the gas-phase ion-pair formation e⁻ + HfCl3(SMe) → HfCl3⁺ + SMe⁻ + e⁻ was studied in PBE0-D3(BJ)//ωB97X-D3(BJ) (remark: not checked against measurements), where its thermochemical threshold Eth(0 K) equals 9.88 eV.
Within r2SCAN meta-GGA, the Σ27 (552)[1-10] symmetric tilt grain boundary in CsCl-type IrAl (remark: not checked against measurements; a lower structure may exist) is found to have a GB energy of 1.556 J/m^2 and an excess volume per unit area of 0.54 angstrom.
Within rev-vdW-DF2 on r2SCAN+rVV10 geometries, the reaction Si-N + NH3 → Si-NH2 + H-N of one molecule with one Si-N bond in glassy Si4O5N2 (for one typical Si–N bond of length 1.71 Å, Si bound to 1 O and 3 N, departing N bound to 3 Si, Si–N–Si angles of 113° and 119° to this bond) (remark: the same calculation in r2SCAN+rVV10 missed its lab check on reaction energies; a learned potential made the glass; the attacked bond doesn't fully break) is found to have a net reaction energy E_rxn (reference: molecule in vacuum and empty glass matrix, negative values favorable) of 1.67 eV.
A C atom (bonded to H, N and C; one of 2 alike) of intact adsorbed pyridine on Ru(0001) surface with a 1/4 ML p(2×2) oxygen adlayer in hcp hollow sites (surface coverage 0.99 nm⁻²) was studied in r2SCAN ΔSCF on r2SCAN+rVV10 geometries (remark: its lab check passed, but had no case like this), where its C 1s core-level binding energy relative to EF (calibrated against one experimental peak) equals 285.01 eV.
one H atom captured in an O vacancy in a-InGaZnO_x (In:Ga:Zn = 3:1:1) (charge state -1, H–Zn bonds 1.70 and 1.81 Å, H–In bond 2.17 Å, shortest H–O distance 2.57 Å) was studied in r2SCAN meta-GGA (remark: a learned potential made the glass; this method's wavenumbers just missed their lab check), where its wavenumber of the stiffest harmonic H mode equals 1387 cm-1 and its net Bader charge of H equals -0.47 e.
CaCu2Sn2 in C2/m (r2SCAN structure, axes b < c < a) was studied in PBEsol + Boltzmann transport with a constant mean free path (remark: the same calculation in r2SCAN missed its lab check), where its effective carrier density derived from the magnitude of the averaged Hall coefficient at 295 K equals 2.75 ×10²² cm⁻³ and its μH(295 K) per nm of mean free path equals 1.56 cm²/(V s).
the aqueous oxidation of the Si-Si bond of SiH2(OH)-Si(GeH3)3 (a cluster model of SiGe) by peracetic acid (3 more waters included explicitly, 1 mol dm⁻³ etchant, oxidation proceeds stepwise) was studied in ωB97M-V/SMD//B3LYP-D4 (remark: this method missed its lab check), where its largest free energy barrier at 25 °C measured from the reactants or any preceding minimum equals 79.7 kJ mol⁻¹, its base-10 logarithm of the per-bond Eyring rate in s⁻¹ at 25 °C and an etchant concentration of 1 mol L⁻¹ equals -1.2 and its log k2 (Eyring, per bond, k2 in M⁻¹ s⁻¹, 25 °C, infinite dilution) equals -1.2.
The reaction [S]* + AlMe2(OiPr) → Me* + [S]AlMe(OiPr)* (AlMe2(OiPr) = isopropoxodimethylaluminium) at a full inhibitor layer of butanethiol (bound by BuSH → C4H9* + S* + ½ H2; 2.7 per nm²) on clean (110) facet of W (cell footprint 1.48 nm², gas pressure set to 10 Pa) was studied in transition-state theory on r2SCAN+rVV10 (remark: not checked against measurements; an unconfirmed saddle; with estimated vibrations), where its log10 of the first-order pre-exponential factor for reaction of the adsorbed species in s⁻¹ at 250 °C equals 13.1 and its log10[k(250 °C)/s⁻¹] for the adsorbed precursor state reacting equals 3.7.
Within RPBE//rev-vdW-DF2, SiBrI2* → SiBrI* + I* on the Si/Ti-terminated C54-TiSi2(131) surface (lattice parameters a < b < c) is found to have an intrinsic activation energy of the surface step, from the adsorbed reactant of 0.04 eV.
Interstitial C in α-Al2O3 in R-3c (net spin 1 μB at charge -1 and 0 μB at charge -2) was studied in HISS, where its mass-weighted displacement ΔQ between charge states -1 and -2 equals 3.19 amu^½ Å and its max. atomic displacement, -1/-2 equals 0.41 angstrom.
An O atom (of a hydroxyl; neighbours In at 2.06 Å (which has 4 O), In at 2.30 Å (5 O); H at 0.968 Å; 0.97 Å from the defect) at interstitial H (charge +1; as a hydroxyl; nearest metals In at 2.6 Å, In at 2.6 Å, Zn at 3.7 Å, Zn at 3.7 Å and Zn at 3.8 Å) in low-density amorphous InGaZnO4 (4.75 g/cm³) was studied in r2SCAN ΔSCF (remark: a learned potential made the glass; without the cell's charged background, about 0.2 eV higher per unit of positive charge), where its ΔBE(O 1s) relative to the O mean in the defect-free film equals 1.50 eV.
Within r2SCAN meta-GGA, Mg2Ga in P-62c (r2SCAN-optimized geometry) is found to have an a-axis ρ₀λ figure of merit in the constant-mean-free-path approximation of 25.3 ×10⁻¹⁶ Ω m², a ρ₀λ product along c (constant mean free path approximation) of 14.8 ×10⁻¹⁶ Ω m² and a ρλ (constant λ, from direction-averaged σ) of 20.5 ×10⁻¹⁶ Ω m².
As substituting for Ge at the (111) coherent twin boundary in Ge in Fd-3m (0 charge state, its own carrier present, heavy-doping regime) was studied in r2SCAN (VASP), where its relaxation volume Ω_rel in the bulk-like region distant from the fault equals 7.5 Å³.
Within HSE06 hybrid DFT, freestanding 1T-ZrSe2 monolayer with one O adatom (remark: the same atoms are lower as another defect; a carrier spreads over the cell; such sites, shapes and spins missed their lab check) is found to have an O Bader charge, charge state -1 of -1.01 e.
Within HSE06-D3(BJ)//r2SCAN+rVV10, the reaction O-H* + RuCp2 → O-Ru(C5H5)* + CpH (RuCp2 = bis(cyclopentadienyl)ruthenium) on amorphous TiO2 with 4.1 OH per nm² (1.46 nm² cell) (remark: r2SCAN+rVV10 missed its lab check on barriers; one patch of a glass that a learned potential made) is found to have an ETS − EIS, with the adsorbed state as initial state (IS) of 1.78 eV and a TS energy relative to separated reactants of 0.55 eV.
Within r2SCAN meta-GGA, an unsupported (0001) film with a thickness of 0.55 nm, made of Pd2Si in P-62m (3 layers of atoms, each face ending in palladium and silicon, cut 1.75 Å above the Pd/Si layer beneath) is found to have an optimized spacing between layers 1 and 2, counted from the top surface of 1.653 angstrom and an optimized spacing between layers 2 and 3, counted from the top surface of 1.653 angstrom.